Nb2MoSi [P42/mmc]; vdW-DF3-opt2; calculated energy band gap 0.00 eV
AlBN2 [R3m]; vdW-DF-cx; calculated energy band gap 3.17 eV
CaCuSb [P6_3/mmc]; HSE03+SOC; calculated energy band gap 0.00 eV
ZrW2MoN2 [P4mm]; hybrid DFT (HSE06); calculated energy band gap 0.00 eV
Nb5Se2 [I4/mmm], freestanding sheet, 1L nanosheet; r2SCAN+D3(BJ); calculated energy band gap 0.00 eV
Sc3GeS2 [Immm]; DFT (r2SCAN); calculated energy band gap 0.00 eV
ordered Ta0.1Nb0.9 [P4/mmm], (110) surface plane, 4.6 Å thick layer; HSE12s; calculated energy band gap 0.00 eV
KBiSeTe [R3m], (11-20) surface plane, 8.7 Å thick layer; GAM; calculated energy band gap 1.49 eV
LaOH [F-43m], (110) surface plane, 11.9 Å thick layer; hybrid DFT (HSE06); calculated energy band gap 4.23 eV
LaVNiP2 [I-4m2], (100) surface plane, 7.6 Å thick layer; hybrid DFT (HSE06); calculated energy band gap 0.36 eV
Cs2InCl5 [I4mm]; WC; calculated energy band gap 3.51 eV
Ti4C2PSe [P-6m2], (11-20) surface plane, 8.0 Å thick layer; DFT (PBEsol); calculated energy band gap 0.00 eV
YScIn4N6 [C2/m]; hybrid DFT (HSE06); calculated energy band gap 1.57 eV
Ta3W2Mo [P2/m], (100) surface, 11.2 Å film; r2SCAN+SOC; calculated energy band gap 0.00 eV
Cd2ZnS2Te [Cm]; HISS+SOC; calculated energy band gap 1.74 eV
Dy2CuGa [P4/mmm]; hybrid DFT (HSE06) (remark: not the ground state); calculated energy band gap 0.00 eV
MgIr2In [Fm-3m], (110) surface, 4.5 Å film; DFT (PBEsol); calculated energy band gap 0.00 eV
SnHgS2 [P-3m1]; HSEsol; calculated energy band gap 0.48 eV
Ti3SnC [P4/mbm], (100) surface, 11.8 Å film; hybrid DFT (HSE06); calculated energy band gap 0.00 eV
CdZn2S3 [Cc]; PBEsol+D3(BJ); calculated energy band gap 1.56 eV
VPdTe4 [Cm], freestanding sheet, 1L nanosheet; HSE03; calculated energy band gap 0.00 eV
CaRhNiSi2 [I-4m2], (100) surface plane, 5.9 Å thick layer; r2SCAN+rVV10; calculated energy band gap 0.00 eV
Cd2Hg3STe4 [Cm], (010) surface, 9.0 Å film; hybrid DFT (HSE06); calculated energy band gap 1.70 eV
HfCo6Si6 [P6/mmm], (10-11) surface, 7.3 Å film; DFT (r2SCAN); calculated energy band gap 0.00 eV
LaCuNiGe2 [I-4m2], (100) surface plane, 6.3 Å thick layer; SG4; calculated energy band gap 0.00 eV
ordered GaP0.2As0.6Sb0.2 [Cm], (010) surface plane, 4.0 Å thick layer; hybrid DFT (HSE06); calculated energy band gap 2.17 eV
Sb3Te2Se2 [C2/m], (110) surface plane, 12.2 Å thick layer; HISS; calculated energy band gap 0.00 eV
V2RhGa [I4/mmm], (100) surface plane, 8.2 Å thick layer; DFT (PBEsol); calculated energy band gap 0.00 eV
BaMgAg [I4/mmm], (100) surface plane, 11.8 Å thick layer; hybrid DFT (HSE06); calculated energy band gap 0.00 eV
HfZrPt2AlBi [I-4]; mBJ; calculated energy band gap 1.01 eV
Ga2S3 [Cmc21], sheet, 1 layer; mBEEF; calculated energy band gap 2.45 eV [observed: bulk Ga2S3 (Cc): band gap 3.2 eV]
RuIr3 [R-3m], (11-20) surface plane, 6.7 Å thick layer; TM; calculated energy band gap 0.00 eV